## Cs2ScBr5 (P4/mmm, #123), keeping the Cs2ScCl5 lattice
DFT (PBEsol) results
C33: 83.12 GPa
C44: 10.12 GPa
Poisson's ratio (Voigt–Reuss–Hill average): 0.300
polycrystalline P-wave velocity: 2.962 km/s
polycrystalline transverse sound velocity: 1.583 km/s
Debye temperature derived from elastic moduli: 162.4 K